DFT results

Compound  Symmetry  System  Theory  Remark  Result  observed
dicobalt phosphide  Fm-3m  biaxially strained by +2.25% in the (001) plane, cell otherwise fixed  PET-OMat-S (machine-learned potential)  -  lowest optical phonon frequency at Γ (imaginary shown as negative) 258.5 1/cm  -
Ga2NAs  P3m1  +1.2% biaxial strain in the (0001) plane  MACE-MPA-0+D3(BJ) (machine-learned potential)  -  strain energy 1.958 meV per atom; mean in-plane stress (negative in compression) 1.562 GPa  -
fluorite CdF2  Fm-3m  -  RPBE  -  static ε_r 10.7  static permittivity = 8.33 (fluorite, 298 K)
4H-silicon carbide  -  +3% [0001] uniaxial strain, lateral dimensions fixed  PBE  -  mean nearest-neighbour distance 1.905 Å; shortest C nearest-neighbour distance 1.904 Å; maximum first-shell C–neighbour separation r_max 1.951 Å  -
Co6MoTa  P4/mmm  -  SevenNet-0 (machine-learned potential)  -  isotropic shear modulus μ (Hill approximation) 66.42 GPa; VRH Young's modulus 182.5 GPa; single-crystal elastic constant C11 310.6 GPa; single-crystal elastic constant C12 222.1 GPa; single-crystal elastic constant C13 206.7 GPa; single-crystal elastic constant C33 285.8 GPa  -
NiPtSi2  P21  -  PBE  -  density of states N(E) averaged over approximately E_F ± 0.4 eV 0.293 states/eV per atom  -
V2SSe2  P-3m1  -  LDA  -  density of states N(E) averaged over approximately E_F ± 0.2 eV 0.842 states/eV per atom; near-E_F spin polarization 54.39 %; maximum spin magnetic moment on a single atom 1.705 Bohr magnetons  -
Zn4Ni3Cu  I4/mmm  -  LAK  -  density of states N(E) averaged over approximately E_F ± 0.2 eV 0.325 states/eV per atom  -
AgCu3O2  Cmce  -  PBE  -  m_h* (harmonic average over directions) 0.469 m0  -
CoFeSr2O6  Fm-3m  -  PBEsol  -  density of states N(E) averaged over approximately E_F ± 0.2 eV 0.437 states/eV per atom; near-E_F spin polarization -62.95 %; maximum spin magnetic moment on a single atom 2.661 Bohr magnetons  -
Nb3Ta2C5  Immm  +1.5% [100] uniaxial strain, lateral dimensions fixed  PBEsol  -  density of states N(E) averaged over approximately E_F ± 0.2 eV 0.348 states/eV per atom; strain energy 4.652 meV per atom; uniaxial stress σ (positive in tension) 9.049 GPa  -
orthorhombic perovskite BTO  -  (001) in-plane biaxial strain of +1%  LDA  -  strain energy 2.787 meV per atom; mean in-plane stress (negative in compression) 3.720 GPa  -
NiRe3La5O16  P-1  -  PBE+U  -  E_f -2.95 eV per atom  -
Ge3Si3N8  Cc  -  r²SCAN+D3(BJ)  doubtful  m_h* (harmonic average over directions) 1.366 m0  -
CuLiS  P63/mmc  (0001) in-plane biaxial strain of +2%  PBE  doubtful  average electronic part of the relative permittivity 8.839; long-wavelength refractive index n_∞ averaged over polarisation directions 2.973  -
VMnAsSb  P3m1  -  SevenNet-l3i5 (machine-learned potential)  -  bulk elastic modulus 85 GPa  -
SnGe2S3  Cm  -  PBEsol  doubtful: it relaxed to a cell whose proportions differ from the given one's by over 8%  E_f -0.40 eV per atom  -
HfFe2PbO6  R32  using the BaFe2HfO6 cell parameters  PBEsol  -  mean nearest-neighbour distance 2.002 Å; mean distance between the lead site and the 12 closest atoms 2.742 Å  -
PdCo  R-3m  -  PBE  -  magnetic moment per atom 1.08 μB/atom  PdCo (Fm-3m): saturation moment per atom = 1.16 μB (extrapolated to 0 K and infinite field, magnetic induction)
Bi2SiWO8  Pm  -  r2SCAN  doubtful: it includes the strain energy of another functional's geometry  E_f -1.94 eV per atom  -
MoFeAs8  P-31c  -  PBE  -  E_f -0.10 eV per atom  -
defect chalcopyrite Al2CdTe4  -  -  HSE06@PBE  -  computed energy gap 2.30 eV  -
zirconium germanate  Pmn21  -  PBE  -  bulk elastic modulus 198 GPa  ZrGeO4 (I41/a): bulk modulus = 238 GPa
MoNbN2  P-3m1  using the WMoN2 cell parameters  PBE  -  density of states N(E) averaged over approximately E_F ± 0.4 eV 0.364 states/eV per atom  -